| Crystal | Symmetry | Case | Method | Remark | Result |
|---|---|---|---|---|---|
| low-density a-InGaZnO4 (ρ = 5.53 g/cm³) | - | In atom (neighbours O at 2.10, 2.11, 2.14 and 2.15 Å; H at 1.86 Å; nearest metal Zn at 3.03 Å; 1.86 Å from the defect) at interstitial H (charge -1; as H on metal; nearest metals In at 1.9 Å, In at 2.3 Å, Ga at 3.2 Å, In at 3.2 Å and In at 3.3 Å) | r2SCAN meta-GGA | such values missed their lab check, which had only other elements; a learned potential made the glass; usually not the lowest form at this charge | ¹¹⁵In quadrupolar coupling constant C_Q -109 MHz; asymmetry ηQ of the quadrupole coupling tensor 0.48 |
| amorphous Al2O3 with 7.2 OH per nm² | - | C atom (bonded to 2 H, C and N; one of 2 alike) of intact adsorbed trimethyl(pyrrolidino)silane, coverage 0.90 per nm² | PBEsol ΔSCF on r²SCAN+rVV10 geometries | not checked against measurements; one small patch, and a learned potential made the glass; the surface is metastable, as it has a lower form; a bond of the surface opens | core-level C 1s binding-energy shift (relative to C bonded to 2 H, N and C in gaseous SiMe3(NC4H8)) 0.01 eV |
| RuAl (ruthenium aluminide) | Pm-3m | Ta atom occupying a Ru lattice site (Ta_Ru) | PBEsol on r²SCAN geometries | not checked against measurements | Ta impurity formation energy, referenced to bulk Ta and bulk Ru 0.69 eV |
| wurtzite-type GaN with magnesium substituted on 25% and titanium on 25% of the cation sites | - | stress-free, Ga24Mg12Ti12N48 SQS supercell, one configuration | r²SCAN+rVV10 | not checked against measurements | cell length a 3.258 angstrom; unit-cell parameter c 5.163 angstrom |
| Mo(110) with adsorbed CHOH | - | - | optB88-vdW//rev-vdW-DF2 | the same calculation in rev-vdW-DF2 missed its lab check; some starts fell apart, so it may be short-lived | formation energy taking CH4(g), H2O(g) and H2(g) as reference states 0.99 eV |
| gas-phase ion-pair formation e⁻ + Nb(vinyl)Cl4 → Nb(vinyl)Cl3⁺ (rearranged) + Cl⁻ + e⁻ | - | - | PBE0-D3(BJ)//ωB97X-D3(BJ) | not checked against measurements | reaction threshold energy from thermochemistry at 0 K 6.88 eV |
| a-Si3N4 surface bearing 4.3 NH2 groups and 4.3 NH groups per nm² | - | reaction N-H* + Hf(NMe2)4 → N-Hf(NMe2)3* + HNMe2 (Hf(NMe2)4 = tetrakis(dimethylamido)hafnium) at a full inhibitor layer of butylamine (bound by BuNH2 → C4H11N*; 1.7 per nm²), 10 Pa gas pressure, 1.16 nm² cell | transition-state theory on HSE06-D3(BJ)//r²SCAN+rVV10 | not checked against measurements; its edge-sharing tetrahedra may be unusually reactive; one patch of a glass that a learned potential made; the reference layer relaxed to a lower form; the slab has a lower form; with estimated vibrations | log10(r_net / s⁻¹) per site at 150 °C, competing reactions neglected 2.1; log10(r_net / s⁻¹) per site at 250 °C, competing reactions neglected 0.3; log10(r_net / s⁻¹) per site at 350 °C, competing reactions neglected -0.8 |
| amorphous 2:3:1 indium-gallium-zinc oxide | - | O atom (bonded to 2 In and 1 Ga at 1.80 to 2.18 Å), pristine, quenched model 1 | LAK on r²SCAN geometries | such values missed their lab check; a learned potential made the glass | NQCC C_Q for ¹⁷O 3.85 MHz |
| O(2×2)/Ru(0001) surface with hcp-site O at 1/4 ML coverage | - | surface Ru atom (bonded to 9 Ru, and to I and Ti of the adsorbate; 1.1 Å below the adsorbate-free surface's top heavy atom; one of 2 alike) beside intact adsorbed TiI4, at a coverage of 0.99/nm² | r²SCAN+rVV10 | partly dissociated, with a bond stretched by over 18%; at best metastable, as a reacted form is lower; a bond of the surface opens | lower end of the Ru–Ru bond-length range 2.59 angstrom; longest Ru–Ru bond 2.81 angstrom; length of the Ru-I bond to the adsorbed species 2.77 angstrom; length of the Ru-Ti bond to the adsorbed species 3.06 angstrom |
| the reaction Si(CH3)3(N(C(CH3)(NCH3))(CH3))* → Me-amd* + Si(CH3)3* on Ir(111) | - | Me-amd: N,N'-dimethylacetamidinate | harmonic transition-state theory on RPBE//rev-vdW-DF2 | - | log₁₀(k_−1/s⁻¹), reverse step, per site with θ = 1 for each reacting adsorbate, T = 300 °C -9.7; base-10 logarithm of the reactive sticking coefficient at 300 °C -22.1 |
| the reaction CH2NCH2* → CH2N* + CH2* on Si-terminated NiSi2(111) | - | - | harmonic transition-state theory on r²SCAN+rVV10//rev-vdW-DF2 | the same calculation in rev-vdW-DF2 missed its lab check on barriers | log10 of the forward rate coefficient in s⁻¹ at 200 °C -1.8; log10 of the forward rate coefficient in s⁻¹ at 300 °C 1.1; log10 of the forward rate coefficient in s⁻¹ at 400 °C 3.1; log₁₀(k_−1/s⁻¹), reverse step, per site with θ = 1 for each reacting adsorbate, T = 300 °C 2.6 |
| gas-phase dissociative electron attachment e⁻ + Nb(NtBu)(OH) → Nb(NtBu) + OH⁻ | - | - | PBE0-D3(BJ)//ωB97X-D3(BJ) | not checked against measurements; a ground state's spin is unsure | reaction threshold energy from thermochemistry at 0 K 3.06 eV |